At the HSE06-D3(BJ)//r2SCAN+rVV10 level, trichloro(cyclopentadienyl)hafnium adsorbed on amorphous MoO$_3$, OH coverage 4.1 nm⁻² (native MoOx model) (1.46 nm² cell) (remark: not checked against measurements; one patch of a glass that a learned potential made) shows a molecular adsorption energy (negative if bound) of -0.88 eV.
At the r2SCAN+rVV10 level, the reaction O-[C4H12NSi]* + MoCp2H2 → O-MoH(C5H5)2* + [C4H12NSi]H (MoCp2H2 = bis(cyclopentadienyl)dihydridomolybdenum) at a full inhibitor layer of bis(dimethylamino)dimethylsilane (bound by SiMe2(NMe2)2 + H* → SiC4H12N* + C2H7N; 2.1 per nm²) on amorphous SiO$_2$ film surface with an areal OH density of 4.1/nm² (1.45 nm² cell) (remark: not checked against measurements; from a constrained structure, not a true saddle; one patch of a glass that a learned potential made; the slab has a lower form) shows a transition-state energy (relative to the separated reactants) of 3.16 eV and an activation barrier (from the adsorbed state) of 3.95 eV.
At the r2SCAN on r2SCAN+rVV10 geometries level, a C atom (bonded to H, 2 C and Ru, and to Ru of the surface; one of 2 alike) of intact adsorbed RuCp2 on bare Ru(0001) (coverage 0.99 per nm²) (remark: partly dissociated, with a bond stretched by over 18%; at best metastable, as a reacted form is lower) shows a Bader charge of C (ground state) of -0.22 e, a Bader charge of C (with the core hole, counting its charge) of -1.12 e and an adsorbate's gain of Bader electrons with the core hole (which overstates the charge transfer) of 0.90.
At the harmonic transition-state theory on RPBE//rev-vdW-DF2 level, the reaction Mo((CH3)3CN)2(CH3)Cl* + H* → Mo((CH3)3CN)2Cl* + CH4* on Mo(110) (remark: further bonds break past the saddle) shows a log10 of the backward rate constant in s⁻¹ (300 °C, per site at unit coverages) of -2.2.
According to HSE06 on r2SCAN geometries (VASP), silicon on an arsenic site at an antiphase domain boundary lying on (110) in As1 Ga1 in F$\bar{4}$3m (after sliding sideways from the ideal structure, charge -1) (remark: not checked against measurements) has a segregation energy (on the site nearest the fault plane, negative if bound) of -0.421 eV.
At the DFT-LDA level, an anatase cell of 8 TiO$_2$ units with lanthanum replacing 1 of the titanium atoms and 1 H in the interstices (lowest arrangement found, stress-free, space group P1, the ideal anatase cell's axes a ≤ b) (remark: the same calculation in r2SCAN+rVV10 missed its lab check; the cell is polar, so this may be a frozen ferroelectric's response) shows a soft-mode frequency along a of 130 cm-1, a soft-mode frequency along b of 262 cm-1, a soft-mode frequency along c of 256 cm-1, a soft-mode share of the ionic permittivity along a of 0.20, a soft-mode share of the ionic permittivity along b of 0.18 and a soft-mode share of the ionic permittivity along c of 0.17.
At the r2SCAN+rVV10 level, a SrTiO$_3$-based perovskite alloy with 1 Al on the Ti sublattice and 1 F on the O sublattice per 8 formula units (lowest arrangement found, stress-free, space group P1, pseudocubic axes a ≤ b ≤ c) (remark: not checked against measurements; its symmetry isn't settled; omits the quantum motion that keeps real SrTiO3 non-polar; includes local shifts around the defects) shows a mean polar displacement of Ti along a of 0.002 Å, a mean polar displacement of Ti along b of 0.001 Å and a mean polar displacement of Ti along c of 0.071 Å.
According to r2SCAN + a Boltzmann size-effect model, Ti2SnC MAX phase in P63/mmc ((10-10) top surface, current along [-12-10], single crystal with fully diffuse surfaces) (remark: not checked against measurements; its bulk resistivity comes from a calculation that missed its lab check) has a square-wire resistivity at 295 K (5 nm wide) of 26.3 μΩ cm, a square-wire resistivity at 295 K (10 nm wide) of 18.5 μΩ cm and a square-wire resistivity at 295 K (20 nm wide) of 14.6 μΩ cm.
At the RPBE + transition-state theory with r2SCAN vibrations level, V_MoV_Si in Mo5 Si3 in I4/mcm (remark: the same calculation in r2SCAN missed its lab check on diffusion in compounds; a lower path may exist) shows a log10 of the defect's own diffusion coefficient in cm²/s at 300 °C (along c) of -17.6.
According to scalar-relativistic ωB97M-V, the Sr–Zr pair (neutral atoms, isolated) (lowest electronic state found, spin-unrestricted) (remark: unlike r2SCAN's) has a net number of unpaired spins (1.2 Å apart) of 4, a net number of unpaired spins (2 Å apart) of 0.00 and a net number of unpaired spins (2.2 Å apart) of 0.00.
At the optB88-vdW//r2SCAN+rVV10 level, the reaction Ru(tmm)(CO)3 → Ru(tmm)(CO)2* + CO* (Ru(tmm)(CO)3 = tricarbonyl(trimethylenemethane)ruthenium) at a full inhibitor layer of butanethiol (bound by BuSH → C4H9S* + H*; 5.1 per nm²), less one molecule per cell, on bare TiSi$_2$ (C54) (001) (1.57 nm² cell) (remark: not checked against measurements; from a constrained structure, not a true saddle; the slab has a lower form) shows a transition-state energy (relative to the separated reactants) of 0.70 eV, an activation barrier (from the adsorbed state) of 1.31 eV and a shift of the transition-state energy by the inhibitor (inhibited less uninhibited surface, each at its best site) of 2.89 eV.
At the harmonic transition-state theory on optB88-vdW//rev-vdW-DF2 level, the surface reaction CH$_2$NCH$_2$* → CH$_2$NCH* + H* on the Ni-terminated δ-Ni$_2$Si(100) surface (axes b < a < c) (remark: the same calculation in rev-vdW-DF2 missed its lab check on barriers) shows a log10 of the forward rate constant in s⁻¹ (200 °C) of 4.9, a log10 of the forward rate constant in s⁻¹ (300 °C) of 6.4, a log10 of the forward rate constant in s⁻¹ (400 °C) of 7.4 and a log10 of the backward rate constant in s⁻¹ (300 °C, per site at unit coverages) of 8.1.